DFT results

crystal & space group & method & remark & mixing energy relative to GeC and SnC in the P42/mnm structure [meV/atom] \\
\hline
SnGeC2 & Cmmm & HSE06 & doubtful: it includes the strain energy of another functional's geometry & 39.04 \\
orthorhombic ordered Sn$_{0.75}$Ge$_{0.25}$C & No. 38 & HSE06 & doubtful: it includes the strain energy of another functional's geometry & 46.59 \\